Within DFT (r2SCAN), a Mn-on-vanadium substitution (Mn$_\text{V}$) in paramontroseite vanadium dioxide (doped with 12.5% manganese) is found to have a cell length a of 9.234 Å, a b-axis lattice constant of 2.850 Å, a length of lattice vector c of 4.801 Å, an average bond length at the dopant site (6 nearest neighbors) of 1.935 Å and a change in average atomic volume of -0.175 %.
A Si-on-P substitution (SiP) in Na$_{2}$PSe$_{3}$ (space group Cmce) (1 of 4 replaced) was studied in DFT-PBEsol, where its cell length a equals 11.68 Å, its b-axis lattice constant equals 13.25 Å, its length of lattice vector c equals 7.906 Å, its average bond length at the dopant site (4 nearest neighbors) equals 2.262 Å and its change in average atomic volume equals 0.243 %.
SrPtCuZn (space group R3m) was studied in DFT (r2SCAN), where its cell length a equals 4.348 Å and its length of lattice vector c equals 15.71 Å.
Within hybrid DFT (HSE06), a Te-on-Cl substitution (TeCl) (site 1 of 3) in cesium tetrachloroaluminate (space group Pnma) (1 of 32 replaced) is found to have a cell length a of 11.90 Å, a b-axis lattice constant of 7.283 Å, a length of lattice vector c of 9.834 Å, an average distance from the dopant site to its nearest neighbor of 2.576 Å and a change in average atomic volume of 2.343 %.
Within DFT (r2SCAN), a Sn-on-In substitution (SnIn) in antiperovskite InSc$_{3}$N (space group Pm-3m) (1 of 7 replaced) is found to have a cell length a of 4.453 Å, an average bond length at the dopant site (12 nearest neighbors) of 3.152 Å and a change in average atomic volume of -0.120 %.
Within DFT (r2SCAN), a Mn-on-Cu substitution (MnCu) in 3R-copper indium oxide (1 of 7 replaced) is found to have a cell length a of 3.317 Å, a length of lattice vector c of 17.56 Å, an average bond length at the dopant site (2 nearest neighbors) of 1.901 Å and a change in average atomic volume of 1.356 %.
A Sc-on-Zn substitution (ScZn) in LiNbO3-type zinc metatitanate (1 of 8 replaced) was studied in DFT (r2SCAN), where its cell length a equals 5.112 Å, its length of lattice vector c equals 13.75 Å, its average bond length at the dopant site (6 nearest neighbors) equals 2.117 Å and its change in average atomic volume equals 0.731 %.
Ga$_{2}$In$_{6}$TeSe$_{7}$ (space group Cm) was studied in HSE06+D3, where its cell length a equals 20.78 Å, its b-axis lattice constant equals 4.001 Å, its length of lattice vector c equals 13.87 Å, its ρ equals 5.265 g/cm^3, its mean nearest-neighbour distance equals 2.584 Å and its conventional unit-cell parameter β equals 124.4 deg.
La2Pd6B (space group R-3m) was studied in DFT (r2SCAN), where its cell length a equals 5.900 Å, its length of lattice vector c equals 15.65 Å, its ρ equals 9.787 g/cm^3, its mean nearest-neighbour distance equals 2.370 Å and its minimum interatomic distance equals 2.203 Å.
Sn substituting for Ga in CdGaSbTe (space group R3m) (1 in 7) was studied in DFT (r2SCAN), where its cell length a equals 4.494 Å, its length of lattice vector c equals 22.40 Å, its average bond length at the dopant site (4 nearest neighbors) equals 2.903 Å and its change in average atomic volume equals 2.531 %.
Ni substituting for Co in MnCo2Ge (space group Fm-3m) (1 in 16) was studied in DFT-PBEsol, where its cell length a equals 5.662 Å, its average bond length at the dopant site (8 nearest neighbors) equals 2.470 Å and its change in average atomic volume equals 0.467 %.
An Ag-on-Mg substitution (AgMg) in magnesium aluminate (space group Cmcm) (1 of 10 replaced) was studied in hybrid DFT (HSE06), where its cell length a equals 2.781 Å, its b-axis lattice constant equals 9.187 Å, its length of lattice vector c equals 9.406 Å, its average bond length at the dopant site (6 nearest neighbors) equals 2.241 Å and its change in average atomic volume equals 1.133 %.
Within DFT (r2SCAN), Ti3VC3N (space group Cm) is found to have a cell length a of 5.219 Å, a b-axis lattice constant of 3.013 Å, a length of lattice vector c of 9.958 Å, a ρ of 5.268 g/cm^3, a mean nearest-neighbour distance of 2.113 Å and a mean separation ⟨d⟩ between vanadium and its 6 closest neighbors of 2.099 Å.
Within DFT (r2SCAN), a Pb-on-Ag substitution (PbAg) (site 2 of 4) in AlAg (space group Fmm2) (1 of 12 replaced) is found to have a cell length a of 5.786 Å, a b-axis lattice constant of 5.788 Å, a length of lattice vector c of 24.37 Å, an average bond length at the dopant site (12 nearest neighbors) of 2.962 Å and a change in average atomic volume of 3.277 %.
Cu$_{3}$TiO$_{4}$ (space group Cm) was studied in DFT (r2SCAN), where its cell length a equals 11.72 Å, its b-axis lattice constant equals 2.950 Å and its length of lattice vector c equals 7.261 Å.
Within DFT (r2SCAN), CuIrZr (space group Cmcm) is found to have a cell length a of 4.193 Å, a b-axis lattice constant of 9.189 Å, a length of lattice vector c of 5.094 Å, a ρ of 11.74 g/cm^3, a mean nearest-neighbour distance of 2.629 Å and a minimum interatomic distance of 2.547 Å.